(RPA+rSE)@PBEsol//r2SCAN+rVV10 run on AlN(10-10), with one NH2 on each top Al and one H on each top N, after replacing 1.1 NH2 per nm² by Cl, reaction NH2(surface) + HCl(g) → Cl(surface) + NH3(g), 0.93 nm² cell (remark: not checked against measurements) finished: mean energy change of the reaction on going from zero to this coverage = -1.01 eV
rev-vdW-DF2//r2SCAN+rVV10 run on Al(111) + 10.9 Br/nm² (adsorbed on the bare surface), reaction Br(g) → Br(surface), 0.83 nm² cell (remark: r2SCAN+rVV10 missed its lab check; a rebuilt layer, which a real surface needn't reach) finished: mean energy change of the reaction on going from zero to this coverage = -3.03 eV
r2SCAN+rVV10 run on initially bare amorphous Al2O3, after adsorbing 14.4 HCl per nm², reaction HCl(g) → HCl(surface, split or whole), 1.11 nm² cell (remark: not checked against measurements; a rebuilt layer, which a real surface needn't reach; one patch of a glass that a learned potential made) finished: mean energy change of the reaction on going from zero to this coverage = -0.85 eV, mean energy change of the reaction on going from 9.9 nm⁻² to this coverage = -0.24 eV
HSE06//r2SCAN+rVV10 run on rearranged form of amorphous Si3N4 with F and NH, after replacing 3.4 N per nm² by 3 F each, reaction N(surface) + 3 HF(g) → 3 F(surface) + NH3(g), 1.16 nm² cell (remark: not checked against measurements; a rebuilt layer, which a real surface needn't reach; its edge-sharing tetrahedra may be unusually reactive; one patch of a glass that a learned potential made) finished: mean energy change of the reaction on going from zero to this coverage = -3.50 eV, mean energy change of the reaction on going from 2.6 nm⁻² to this coverage = -2.52 eV
rev-vdW-DF2//r2SCAN+rVV10 run on Ag(111) + 4.6 Cl/nm² (adsorbed on the bare surface), reaction Cl(g) → Cl(surface), 0.86 nm² cell (remark: r2SCAN+rVV10 missed its lab check) finished: mean energy change of the reaction on going from zero to this coverage = -3.09 eV
HSE06//r2SCAN+rVV10 run on initially bare amorphous HfO2, after adsorbing 15.1 HCl per nm², reaction HCl(g) → HCl(surface, split or whole), 1.20 nm² cell (remark: not checked against measurements; a rebuilt layer, which a real surface needn't reach; one patch of a glass that a learned potential made) finished: mean energy change of the reaction on going from zero to this coverage = -0.81 eV, mean energy change of the reaction on going from 10.0 nm⁻² to this coverage = -0.64 eV
RPBE//r2SCAN+rVV10 run on pristine rutile TiO₂(110) after substitution of 2 F for each of 1.7 O/nm², reaction O(surface) + 2 HF(g) → 2 F(surface) + H2O(g), 1.15 nm² cell (remark: not checked against measurements; a rebuilt layer, which a real surface needn't reach; sensitive to the slab's thickness) finished: mean energy change of the reaction on going from zero to this coverage = -1.44 eV, mean energy change of the reaction on going from 0.9 nm⁻² to this coverage = -1.38 eV
r2SCAN+rVV10 run on fluorinated (111) face of MgO with 13.1 bridging fluorine atoms per square nanometer, after exchange of 3.3 oxygen atoms per square nanometer for 2 F each, reaction O(surface) + 2 HF(g) → 2 F(surface) + H2O(g), 0.92 nm² cell (remark: not checked against measurements; a rebuilt layer, which a real surface needn't reach) finished: mean energy change of the reaction on going from zero to this coverage = -1.39 eV, mean energy change of the reaction on going from 2.2 nm⁻² to this coverage = -2.57 eV
RPBE//r2SCAN+rVV10 run on initially bare Ir(111), after adsorbing 3.9 S per nm², reaction S(g) → S(surface), 0.76 nm² cell (remark: r2SCAN+rVV10 missed its lab check) finished: mean energy change of the reaction on going from zero to this coverage = -4.82 eV
rev-vdW-DF2//r2SCAN+rVV10 run on Pt(111) + 1.2 Br/nm² (adsorbed on the bare surface), reaction 1/2 Br2(g) → Br(surface), 0.80 nm² cell (remark: r2SCAN+rVV10 missed its lab check; r2SCAN+rVV10's magnetism here may be an artefact) finished: mean energy change of the reaction on going from zero to this coverage = -1.54 eV
RPBE//r2SCAN+rVV10 run on RuAl(110) surface carrying 12.0 adsorbed bromine atoms per nm², with no adsorbates beforehand, reaction Br(g) → Br(surface), 1.00 nm² cell (remark: r2SCAN+rVV10 missed its lab check; a rebuilt layer, which a real surface needn't reach; r2SCAN+rVV10's magnetism here may be an artefact) finished: mean energy change of the reaction on going from zero to this coverage = -2.23 eV
r2SCAN+rVV10 run on InP(110) surface carrying 5.4 adsorbed fluorine atoms per nm², with no adsorbates beforehand, reaction F(g) → F(surface), 1.47 nm² cell (remark: this method missed its lab check on metals; a rebuilt layer, which a real surface needn't reach) finished: mean energy change of the reaction on going from zero to this coverage = -4.41 eV
RPBE//r2SCAN+rVV10 run on clean monoclinic ZrO₂(1̄11) surface after O-to-S exchange at 6.8 sites per nm², reaction O(surface) + H2S(g) → S(surface) + H2O(g), 1.33 nm² cell (remark: not checked against measurements) finished: mean energy change of the reaction on going from zero to this coverage = 0.40 eV, mean energy change of the reaction on going from 5.3 nm⁻² to this coverage = 0.79 eV
RPBE//r2SCAN+rVV10 run on initially clean amorphous InGaZnO₄ after adsorption of 12.0 HBr/nm², reaction HBr(g) → HBr(surface, split or whole), 1.16 nm² cell (remark: not checked against measurements; a rebuilt layer, which a real surface needn't reach; one patch of a glass that a learned potential made) finished: mean energy change of the reaction on going from zero to this coverage = -1.09 eV, mean energy change of the reaction on going from 7.7 nm⁻² to this coverage = -0.83 eV
rev-vdW-DF2//r2SCAN+rVV10 run on TiN(111), with a full layer of O in the places of the next N, after adsorbing 9.7 F per nm², reaction HF(g) → F(surface) + 1/2 H2(g), 0.93 nm² cell (remark: not checked against measurements; a rebuilt layer, which a real surface needn't reach) finished: mean energy change of the reaction on going from zero to this coverage = -0.76 eV
r2SCAN+rVV10 run on Cl-doped monolayer MoS₂, Cl substituting for S at 11.5 nm⁻², reaction S(surface) + 1/2 Cl2(g) → Cl(surface) + 1/2 S2(g), 1.40 nm² cell (remark: not checked against measurements) finished: mean energy change of the reaction on going from zero to this coverage = 0.90 eV
HSE06//r2SCAN+rVV10 run on initially bare diamond(100), with symmetric dimers (2×1), after adsorbing 23.7 H per nm², reaction 1/2 H2(g) → H(surface), 1.01 nm² cell (remark: r2SCAN+rVV10 missed its lab check on metals; a rebuilt layer, which a real surface needn't reach; r2SCAN+rVV10's magnetism here may be an artefact) finished: mean energy change of the reaction on going from zero to this coverage = -1.36 eV, mean energy change of the reaction on going from 19.8 nm⁻² to this coverage = -0.19 eV
r2SCAN+rVV10 run on Cl-substituted bixbyite Y₂O₃(111) (initially bare, 1.5 O nm⁻² replaced, 2 Cl for each), reaction O(surface) + Cl2(g) → 2 Cl(surface) + 1/2 O2(g), 1.94 nm² cell (remark: not checked against measurements) finished: mean energy change of the reaction on going from zero to this coverage = -3.24 eV
rev-vdW-DF2//r2SCAN+rVV10 run on GaAs(110) surface carrying 8.9 adsorbed chlorine atoms per nm², with no adsorbates beforehand, reaction HCl(g) → Cl(surface) + 1/2 H2(g), 1.35 nm² cell (remark: r2SCAN+rVV10 missed its lab check on metals; a rebuilt layer, which a real surface needn't reach) finished: mean energy change of the reaction on going from zero to this coverage = -0.78 eV
RPBE//r2SCAN+rVV10 run on Cu(110) + 8.4 I/nm² (adsorbed on the bare surface), reaction I(g) → I(surface), 0.72 nm² cell (remark: r2SCAN+rVV10 missed its lab check; a rebuilt layer, which a real surface needn't reach) finished: mean energy change of the reaction on going from zero to this coverage = -1.84 eV
RPBE//r2SCAN+rVV10 run on initially bare Si0.5Ge0.5(100), with buckled dimers (p(2×2)), after adsorbing 6.5 HCl per nm², reaction HCl(g) → HCl(surface, split or whole), 1.23 nm² cell (remark: r2SCAN+rVV10 missed its lab check on metals; a rebuilt layer, which a real surface needn't reach; one random arrangement of the alloy) finished: mean energy change of the reaction on going from zero to this coverage = -1.17 eV, mean energy change of the reaction on going from 4.9 nm⁻² to this coverage = -0.54 eV
r2SCAN+rVV10 run on restructured pre-fluorinated w-ZnO(101̄0) carrying F, after O-to-F exchange of 0.7 O nm⁻² at 2 F per O removed, reaction O(surface) + 2 HF(g) → 2 F(surface) + H2O(g), 1.34 nm² cell (remark: not checked against measurements; a rebuilt layer, which a real surface needn't reach) finished: mean energy change of the reaction on going from zero to this coverage = -1.71 eV
rev-vdW-DF2//r2SCAN+rVV10 run on O-adsorbed Ge(100) (θ = 6.3 O/nm², clean starting surface: p(2×2), buckled dimers), reaction H2O(g) → O(surface) + H2(g), 1.28 nm² cell (remark: r2SCAN+rVV10 missed its lab check on metals; a rebuilt layer, which a real surface needn't reach) finished: mean energy change of the reaction on going from zero to this coverage = -0.24 eV
HSE06//r2SCAN+rVV10 run on H-adsorbed bixbyite-phase In₂O₃(111) (surface density 4.5 H nm⁻², no preadsorbed species), reaction H(g) → H(surface), 1.78 nm² cell (remark: not checked against measurements; a rebuilt layer, which a real surface needn't reach; electrons probably enter the slab's conduction band, so it's sensitive to the cell and method; its electronic state is in doubt) finished: mean energy change of the reaction on going from zero to this coverage = -2.63 eV
r2SCAN+rVV10 run on Br-adsorbed Si(100) (θ = 13.5 Br/nm², clean starting surface: p(2×2), buckled dimers), reaction Br(g) → Br(surface), 1.18 nm² cell (remark: this method missed its lab check on metals; a rebuilt layer, which a real surface needn't reach) finished: mean energy change of the reaction on going from zero to this coverage = -2.93 eV
HSE06//r2SCAN+rVV10 run on hydroxylated (010) face of beta-Ga₂O₃, originally bearing 5.8 terminal and 5.8 bridging OH per square nanometer, of which 5.8 per square nanometer are replaced by fluorine, reaction OH(surface) + HF(g) → F(surface) + H2O(g), 1.37 nm² cell (remark: not checked against measurements) finished: mean energy change of the reaction on going from zero to this coverage = -0.32 eV, mean energy change of the reaction on going from 2.9 nm⁻² to this coverage = -0.21 eV
RPA@PBEsol//r2SCAN+rVV10 run on rearranged form of amorphous SiO2 with OH, after replacing 0.7 OH per nm² by F, reaction OH(surface) + HF(g) → F(surface) + H2O(g), 1.45 nm² cell (remark: not checked against measurements; one patch of a glass that a learned potential made) finished: mean energy change of the reaction on going from zero to this coverage = -0.38 eV
r2SCAN+rVV10 run on Ru(0001), with a quarter layer of O in hcp hollows (2×2), after adsorbing 7.9 F per nm², reaction HF(g) → F(surface) + 1/2 H2(g), 1.01 nm² cell (remark: this method missed its lab check) finished: mean energy change of the reaction on going from zero to this coverage = -0.33 eV
RPBE//r2SCAN+rVV10 run on Mo(110) + 14.3 Cl/nm² (adsorbed on the bare surface), reaction HCl(g) → Cl(surface) + 1/2 H2(g), 0.84 nm² cell (remark: r2SCAN+rVV10 missed its lab check; a rebuilt layer, which a real surface needn't reach) finished: mean energy change of the reaction on going from zero to this coverage = -0.70 eV
HSE06//r2SCAN+rVV10 run on slab of GaN(0001) passivated with OH on ¾ of its uppermost Ga atoms and H₂O on the remaining ¼, after one-for-one replacement of OH by Br to a coverage of 1.0 Br/nm², reaction OH(surface) + 1/2 Br2(g) → Br(surface) + 1/2 O2(g) + 1/2 H2(g), 1.05 nm² cell (remark: not checked against measurements; the polar slab has an unscreened field; the starting surface has a lower form) finished: mean energy change of the reaction on going from zero to this coverage = 1.38 eV
r2SCAN+rVV10 run on initially bare Ni(111), after adsorbing 1.6 Cl per nm², reaction HCl(g) → Cl(surface) + 1/2 H2(g), 0.62 nm² cell (remark: this method missed its lab check) finished: mean energy change of the reaction on going from zero to this coverage = -1.60 eV
rev-vdW-DF2//r2SCAN+rVV10 run on hydrogen-modified NiSi(010) (initially bare, 14.2 adsorbed H/nm², Pnma indexing with b as the smallest lattice constant), reaction 1/2 H2(g) → H(surface), 1.13 nm² cell (remark: not checked against measurements; a rebuilt layer, which a real surface needn't reach; the starting surface has a lower form) finished: mean energy change of the reaction on going from zero to this coverage = -0.27 eV, mean energy change of the reaction on going from 10.6 nm⁻² to this coverage = -0.06 eV